Simulation summary

With r2SCAN, we obtain for orthorhombic Ag3RhHfO5 (Cmc21, no. 36) a net magnetic moment of 0.00 μB per atom. With r2SCAN+rVV10, we obtain for monoclinic GdNbSiN4 (C2/c, no. 15) a formation energy of -1.40 eV per atom.